Calculated properties

Within AM05, HgTa2O6 (Imm2) is found to have a volume of 13.1 Å³/atom.

Within DFT-r2SCAN, ordered LuP0.75Sb0.25 (Cmmm) is found to have a volume of 22.7 Å³/atom.